Computed values

1. KCaAs (No. 129): r²SCAN+rVV10 effective mass of conduction electrons within the a–b plane 0.24 m_0, electron effective mass along the c axis 0.40 m_0
2. C8H22I4N2Pb (No. 14): r²SCAN+rVV10 average Bader volume of N 13.2 Å³, average Bader volume of H 6.2 Å³, average Bader volume of Pb 26.4 Å³, average Bader volume of C 8.4 Å³, average Bader volume of I 53.1 Å³